Computed values

We ran RPBE on the (201) surface of Cu4TeSe5 (Pmmn) and found that its DFT-RPBE adsorption energy E_ads of H is -0.02 eV, its DFT-RPBE adsorption energy E_ads of S is 0.24 eV and its difference in energy of adsorption (H minus S) at the GGA-RPBE level is -0.26 eV.

We ran r²SCAN on BeZnMg2Te4 (No. 82) and found that its E_form is -0.76 eV atom⁻¹.